First-principles data

* gas-phase reaction Hf(CH3O)(MeCp)2(CH3) + Si(O)(OSiH3)2 → Hf(OSi(OCH3)(OSiH3)2)(MeCp)2(CH3), second reactant: a molecular model of a silanone, which is an Si=O; surface modeled: silica: ωB97X-D3(BJ) partial charge on the product's hafnium atom (Hirshfeld scheme) 0.58 e, Hirshfeld charge q(Si) at the product's reaction site 0.57 e